transition-state theory on RPBE//r2SCAN+rVV10 run on bare monoclinic ZrO2(001), etch step *Zr + *OH + HF(g) → *Zr-F + H2O(g) (HF turning OH into H2O; once the site has reacted with 1 HF), 1.07 nm² cell (remark: not checked against measurements; a barrierless path may exist; a lower path may exist; the products lie above the transition state; the surface is metastable, as it has a lower form) finished: log10 of the pseudo-first-order rate constant in s⁻¹ per free site, from the gas at 1 Torr and 250 °C = 0.1, log10 of the pseudo-first-order rate constant in s⁻¹ per free site, from the gas at 1 Torr and 600 °C = 1.1, common logarithm of the elementary-step rate constant in s⁻¹ at 25 °C, referenced to the adsorbed state = 4.9, common logarithm of the elementary-step rate constant in s⁻¹ at 250 °C, referenced to the adsorbed state = 8.3
r2SCAN+rVV10//rev-vdW-DF2 run on reaction Al(acac)(CH3)* → Al(acac)* + CH3* on Mo(110), acac: acetylacetonate (remark: this method puts whole depositions too far uphill) finished: energy change of the surface reaction, each species adsorbed on its own = 0.06 eV
harmonic transition-state theory on optB88-vdW//rev-vdW-DF2 run on the reaction COH* → CO* + H* on Ni/Si-terminated NiSi(111) (remark: the same calculation in rev-vdW-DF2 missed its lab check on barriers) finished: log10 of the forward rate constant in s⁻¹ at 200 °C = 8.6, log10 of the forward rate constant in s⁻¹ at 300 °C = 9.2, log10 of the forward rate constant in s⁻¹ at 400 °C = 9.6, common logarithm of the rate constant of the back reaction in s⁻¹ per site, at 300 °C and unit coverages = -0.5
HSE06 (partly with r2SCAN force constants) + T-matrix and Boltzmann transport run on MgO (Fm-3m), interstitial H, charge -1, no free-carrier scattering (remark: the same calculation in r2SCAN missed its lab check on dopants that give free carriers; the defect's scattering is probably a little low) finished: lattice contribution to the thermal conductivity at room temperature with 1 × 10¹⁷ defects per cm³ = 54.8 W/mK, phonon heat conductivity for 1 × 10¹⁸ defects per cubic centimetre at room temperature = 54.6 W/mK, phonon contribution to the thermal conductivity at room temperature with 1 × 10¹⁹ defects per cm³ = 52.7 W/mK, κ_L at room temperature with 1 × 10²⁰ defects/cm³ = 41.3 W/mK, lattice thermal conductivity (LTC) with 1 × 10^21 defects/cm^3 at room temperature = 19.8 W/mK
ωB97M-V//ωB97X-D3(BJ) run on polar dissociation of an isolated TeO2(OH) molecule to TeO(OH)⁺ and O⁻ by electron impact (remark: not checked against measurements) finished: E_th (thermochemical, 0 K) = 9.81 eV
HSE06 hybrid DFT run on InGaZnO4 (P2/m), Hf on In's site next to a vacancy of O, with its cations ordered, on the In site with 6 O neighbours at a mean 2.19 Å and the O site with 1 Ga + 3 In neighbours at a mean 2.15 Å, net spin 1 μB at charge +2 and 0 μB at charge +1, in a metastable form at charge +1 (remark: one charge is never the lowest (negative U); the pair isn't bound at some charges; such barriers missed their lab check, and real ones can be far lower) finished: classical hole trapping barrier from configuration-coordinate potential energy curves, defect charge +1 before capture = 0.52 eV
RPBE//r2SCAN+rVV10 run on otherwise H-covered GaN(0001), reaction NH3(g) + CH3* → NH2* + CH4(g) (exchange with a surface group; the molecule's H atom bonds to the surface group's C atom, and the rest of the molecule stays on the surface) at a surface Ga atom, H on three top atoms in four, a neighbouring Ga bears H, 1.05 nm² cell (remark: not checked against measurements) finished: E_a (relative to the adsorbed state) = 1.49 eV, saddle-point energy relative to the separated reactants = 0.36 eV, reverse activation energy from the adsorbed products = 0.39 eV
r2SCAN+rVV10//rev-vdW-DF2 run on SiH2N(C(CH3)(NCH3))(CH3)* → SiHN(C(CH3)(NCH3))(CH3)* + H* on the Ru/Si-terminated (110) surface of CsCl-type RuSi (remark: not checked against measurements) finished: energy change of the surface reaction, each species adsorbed on its own = 0.21 eV